Computed values

Y₂CdS₄ [I4̄m2, No. 119], (1 1 0) facet
functional: DFT-r2SCAN
γ_surf: 0.76 J m-2

Ca₂TiReO₆ [P2₁/c, No. 14], (1 0 0) facet
functional: DFT-r2SCAN
γ_surf: 1.51 J m-2

BaSbTe₃ [P2₁2₁2₁, No. 19], (1 0 0) facet
functional: DFT-r2SCAN
γ_surf: 0.33 J m-2

ordered CoGe₀.₅Si₀.₅ [P2₁, No. 4], (1 0 1) facet, NSP calculation
functional: DFT-r2SCAN
γ_surf: 1.65 J m-2

GaAlS₃ [Cc, No. 9], (0 1 0) facet
functional: DFT-r2SCAN
γ_surf: 0.49 J m-2

MnIrAl2 [P4/mmm], (110) surface
functional: DFT-r2SCAN
γ_surf: 1.90 J m-2

Th3P4-type Th₃As₄, (6 1 1) facet
functional: r2SCAN+rVV10
remark: may be polar
γ_surf: 1.43 J m-2

LiMnF3 [R3c], (11-26) surface
functional: r2SCAN+U
γ_surf: 0.70 J m-2

Cs₄Pt(N₃)₂ [I4̄2d, No. 122], (1 0 1) facet
functional: r2SCAN+rVV10
remark: perhaps lowered by a distortion
γ_surf: 0.31 J m-2

Sr₄Tc₅O₁₅ [P4/m, No. 83], (1 0 0) facet
functional: DFT-r2SCAN
γ_surf: 1.24 J m-2

HgBeTe₂ [P4₂/m, No. 84], (1 1 2) facet
functional: r2SCAN+rVV10
γ_surf: 0.29 J m-2

FeSi [P2₁/c, No. 14], (1 0 2̄) facet
functional: DFT-r2SCAN
γ_surf: 2.01 J m-2